First-principles data

PBEsol run on Sc2Y [R-3m, #166], (11-20)-oriented surface, t_film = 6.7 Å finished: average nearest-neighbor distance = 3.129 Å, slab thickness d between the centres of the outermost atoms = 5.233 Å, min. internuclear distance = 3.038 Å
PBE+D3(BJ) run on MgZnCl4 [C2/m, #12], two-dimensional crystal, 1L finished: average nearest-neighbor distance = 2.483 Å, vertical distance between the top and bottom atoms = 2.778 Å, lattice parameter a = 3.584 Å, lattice constant b = 6.198 Å
PBEsol run on YSc4N5 [C2/m], (100) surface, 13.9 Å film finished: average nearest-neighbor distance = 2.139 Å, slab thickness d between the centres of the outermost atoms = 12.49 Å, min. internuclear distance = 2.003 Å
r2SCAN+D3(BJ) run on ZrSe3 [P21/m, #11], two-dimensional crystal, 2 monolayers finished: average nearest-neighbor distance = 2.539 Å, vertical distance between the top and bottom atoms = 15.62 Å, average layer-to-layer distance = 9.412 Å
PBE run on LuTaO4 [Pc, #7], (010)-oriented surface, t_film = 10.2 Å finished: average nearest-neighbor distance = 1.946 Å, min. internuclear distance = 1.849 Å
PBEsol run on GaAlNAs [P3m1], (11-20) surface, 7.0 Å film finished: average nearest-neighbor distance = 2.012 Å, slab thickness d between the centres of the outermost atoms = 6.687 Å, min. internuclear distance = 1.834 Å
PBEsol run on CuPt-ordered InAlP2 [R3m], (11-20) surface, 8.0 Å film finished: average nearest-neighbor distance = 2.388 Å, slab thickness d between the centres of the outermost atoms = 6.758 Å, min. internuclear distance = 2.333 Å
PBE run on Hf2ZrSe3S2Te, two-dimensional crystal finished: average nearest-neighbor distance = 2.626 Å, vertical distance between the top and bottom atoms = 3.537 Å, lattice parameter a = 3.777 Å, lattice constant b = 19.55 Å, average bond length from S to its 3 closest atoms = 2.548 Å, average bond length from Se to its 3 closest atoms = 2.695 Å
PBE run on CaMn2Pb2 [I4/mmm, #139], (100)-oriented surface, t_film = 4.5 Å (remark: not the ground state) finished: average nearest-neighbor distance = 2.919 Å, slab thickness d between the centres of the outermost atoms = 3.383 Å, min. internuclear distance = 2.800 Å
r2SCAN run on HfTa2NbC4 [C2/m, #12], (010)-oriented surface, t_film = 7.9 Å finished: average nearest-neighbor distance = 2.151 Å, slab thickness d between the centres of the outermost atoms = 6.370 Å, min. internuclear distance = 2.071 Å
PBE run on Li3Bi, (0001)-oriented slab, approximately 8 Å thick, with Ag on the outermost Li sites finished: average nearest-neighbor distance = 2.673 Å, vertical distance between the top and bottom atoms = 6.335 Å, distance from a substituted site to the nearest host atom in the film = 2.524 Å
r2SCAN run on CoWP [Pnma, #62], (001)-oriented surface, t_film = 6.7 Å finished: average nearest-neighbor distance = 2.235 Å, slab thickness d between the centres of the outermost atoms = 5.508 Å, min. internuclear distance = 2.139 Å
PBE run on SiO2, (001) film, about 7 Å thick, with Se for the outermost O finished: average nearest-neighbor distance = 1.700 Å, vertical distance between the top and bottom atoms = 8.132 Å, distance from a substituted site to the nearest host atom in the film = 2.083 Å
PBE run on VMoO2 [P-3m1, #164], (10-10)-oriented surface, t_film = 9.5 Å (remark: doubtful: the cells may differ in a second way, such as a distortion that only some of them made, so their differences needn't come from the stated change) finished: average nearest-neighbor distance = 2.070 Å, slab thickness d between the centres of the outermost atoms = 9.072 Å, min. internuclear distance = 1.972 Å
PBE run on ScInO3 [R-3, #148], (0001)-oriented surface, t_film = 9.7 Å finished: average nearest-neighbor distance = 2.076 Å, slab thickness d between the centres of the outermost atoms = 7.508 Å, min. internuclear distance = 2.005 Å
PBE run on K5Cl4Br [R-3m, #166], (11-20)-oriented surface, t_film = 6.8 Å finished: average nearest-neighbor distance = 3.150 Å, slab thickness d between the centres of the outermost atoms = 4.791 Å, min. internuclear distance = 3.110 Å
r2SCAN run on NaCl-type NaI, (110)-oriented surface, t_film = 11.3 Å finished: average nearest-neighbor distance = 3.139 Å, slab thickness d between the centres of the outermost atoms = 9.231 Å, min. internuclear distance = 3.072 Å
PBE run on Pt2GeSi [Pmc21, #26], (010)-oriented surface, t_film = 18.3 Å finished: average nearest-neighbor distance = 2.430 Å, slab thickness d between the centres of the outermost atoms = 16.80 Å, min. internuclear distance = 2.342 Å
PBE run on θ-Al2O3, (001)-oriented surface, t_film = 5.5 Å finished: average nearest-neighbor distance = 1.761 Å, slab thickness d between the centres of the outermost atoms = 4.272 Å, min. internuclear distance = 1.725 Å
PBEsol run on PbSnTe2, (110)-oriented slab, thickness ≈ 10 Å, indexed as {100} in the underlying cubic cell, Pt substituted for the outermost Sn finished: average nearest-neighbor distance = 2.950 Å, vertical distance between the top and bottom atoms = 6.199 Å, distance from a substituted site to the nearest host atom in the film = 2.644 Å
PBEsol run on monoclinic HfO2 [P21/c], (010) surface, 10.3 Å film finished: average nearest-neighbor distance = 2.025 Å, slab thickness d between the centres of the outermost atoms = 9.337 Å, min. internuclear distance = 1.911 Å
PBE run on Mg3NP [Pnma], (100) surface, 5.9 Å film finished: average nearest-neighbor distance = 2.131 Å, slab thickness d between the centres of the outermost atoms = 4.710 Å, min. internuclear distance = 1.998 Å
PBE run on Ga5AsSb4 [I-4m2], (100) surface, 4.3 Å film finished: average nearest-neighbor distance = 2.591 Å, slab thickness d between the centres of the outermost atoms = 2.969 Å, min. internuclear distance = 2.428 Å
PBE run on SnO2, (100)-oriented slab, approximately 7 Å thick, with S on the outermost O sites finished: average nearest-neighbor distance = 2.151 Å, vertical distance between the top and bottom atoms = 8.153 Å, distance from a substituted site to the nearest host atom in the film = 2.390 Å
rev-vdW-DF2 run on alpha-SnS [Pnma, #62], two-dimensional crystal, 5 monolayers finished: average nearest-neighbor distance = 2.636 Å, vertical distance between the top and bottom atoms = 25.56 Å, average layer-to-layer distance = 5.663 Å
PBEsol run on LiRh [P-6m2, #187], (11-20)-oriented surface, t_film = 7.9 Å finished: average nearest-neighbor distance = 2.559 Å, slab thickness d between the centres of the outermost atoms = 7.179 Å, min. internuclear distance = 2.484 Å
PBEsol run on KCdSb [P4/nmm, #129], (100)-oriented surface, t_film = 11.9 Å finished: average nearest-neighbor distance = 3.078 Å, slab thickness d between the centres of the outermost atoms = 9.813 Å, min. internuclear distance = 2.784 Å
PBEsol run on CrPtTe2 [P-3m1, #164], (11-20)-oriented surface, t_film = 6.2 Å finished: average nearest-neighbor distance = 2.670 Å, slab thickness d between the centres of the outermost atoms = 4.254 Å, min. internuclear distance = 2.650 Å
LDA run on GaInSb2 [P3m1, #156], (11-20)-oriented surface, t_film = 6.6 Å finished: average nearest-neighbor distance = 2.653 Å, slab thickness d between the centres of the outermost atoms = 5.036 Å, min. internuclear distance = 2.590 Å
PBE+D3(BJ) run on Hf2TiS6 [C2/m], sheet, 2 layers finished: average nearest-neighbor distance = 2.473 Å, vertical distance between the top and bottom atoms = 8.707 Å, average layer-to-layer distance = 5.721 Å
PBEsol run on zinc blende InSb, (110)-oriented surface, t_film = 9.2 Å finished: average nearest-neighbor distance = 2.813 Å, slab thickness d between the centres of the outermost atoms = 7.551 Å, min. internuclear distance = 2.801 Å
PBE run on LaIrGe3 [I4mm], (100) surface, 8.9 Å film finished: average nearest-neighbor distance = 2.600 Å, slab thickness d between the centres of the outermost atoms = 7.044 Å, min. internuclear distance = 2.401 Å